PET-OMat-S (machine-learned potential) run on LaFeGe [#109] (remark: not the ground state) finished: E_f = -0.39 eV per atom
HSE06 run on Ca2ZrTiN4 [#99] finished: theoretical minimum direct band gap = 2.171 eV
PET-MAD-S 1.6 (machine-learned potential) run on La6As2SbBi3 [C2/m], at 6 GPa finished: atomic volume = 30.5 Å³ per atom
r2SCAN run on CdZnPb2SbP3 [#1], under 8 GPa pressure finished: a-axis length = 5.765 Å, unit cell dimension b = 5.819 Å, lattice parameter c = 7.102 Å, crystal density = 6.836 g/cm3, average nearest-neighbour interatomic distance = 2.408 Å, Pb-site bond length averaged over the 4 nearest neighbours = 2.615 Å